First-principles data

At the HSE06 hybrid DFT level, substitutional N on the O site in α-quartz SiO2 (ground-state structure at each charge state q) (remark: not checked against measurements) shows a V_rel (q = 0) of 2.6 Å^3.

According to DFT (PBEsol), the Pd interstitial in GaN (ground-state configuration along the migration path) (remark: a rival form or path lies close; not checked against measurements) has a relaxation volume for q = +2, E_F at the VBM of 19.2 Å^3 and a relaxation volume in charge state +2 with the Fermi level at the conduction band minimum of 30.4 Å^3.